First-principles data

α-Si₃N₄, As incorporated on the Si sublattice, Wyckoff 6c, CN = 4 (N), d_avg = 1.74 Å
functional: DD-RSH-CAM
remark: this charge state isn't settled
d_min(As–N), q = -5: 1.88 Å
magnitude of the As displacement from its lattice site for defect charge -5: 2.77 Å